Simulation summary

Compound	Symmetry	System	Functional	Result
La3FeAu	C2/m, monoclinic	-	r2SCAN	DOS at the Fermi level (SOC included) 0.89 per eV per atom
Na4CaSi2Te6	C2, monoclinic	-	HSE06	theoretical bandgap energy 2.68 eV
TmPt2Sn	P63/mmc, hexagonal	119Sn Mössbauer spectrum	r2SCAN	isomer shift at Sn nuclei (CaSnO3 or SnO2 standard) 1.48 mm/s; tin quadrupole splitting Δ -1.49 mm/s; Sn-site V_zz 17.9 ×10²¹ V/m²; EFG asymmetry parameter η at the Sn site 0.00
Nd3FeO6	Cmc21	-	r2SCAN+U	shear elastic modulus 55.1 GPa; modulus of elasticity in tension 146 GPa; Poisson's ratio 0.32; density 6.46 g/cc; bulk modulus −V(∂P/∂V) 135 GPa; elastic anisotropy index Aᵁ 0.29
Pb2HgO2BrCl	Cm	-	r2SCAN	atomic volume 23.1 Å3/atom
GeH2I2	C2/m, monoclinic	-	HSE06	theoretical smallest direct gap 3.16 eV; theoretical band gap including spin-orbit coupling 2.64 eV; theoretical lowest direct energy gap with spin–orbit effects 2.95 eV
Sr2AgSi3	Fmmm, orthorhombic	-	r2SCAN	smallest silicon–silicon separation d_min 2.36 Å; NN Ag–Si separation 2.51 Å; NN Sr–Si separation 3.29 Å; NN Sr–Ag separation 3.37 Å
UPH	P-6m2	-	r2SCAN	ρλ product along the least favorable axis 458 ×10⁻¹⁶ Ω m²; transport spin polarization 54 %
K4Ru2OCl10	I4/mmm, tetragonal	-	r2SCAN+rVV10	Ru-site V_zz 7.78 ×10²¹ V/m²; EFG asymmetry parameter η at the Ru site 0.00; Ru NQCC (absolute value) 86.5 MHz; highest Ru NQR frequency 26.0 MHz; O-site V_zz -1.32 ×10²¹ V/m²; EFG asymmetry parameter η at the O site 0.00
Tl4InCl5	I4	-	r2SCAN+rVV10	occupation n_3p per Cl atom 5.4; centroid of the occupied Cl 3p PDOS (E_VBM = 0) -2.49 eV
Pb2CrO5	C2/m	-	r2SCAN	hole effective mass along c 1.2 m0; b-axis hole mass m_h,b 1.4 m0
ordered In1.5Al0.5F3	Immm, orthorhombic	-	r2SCAN	NN Al–F separation 1.80 Å; NN In–F separation 2.66 Å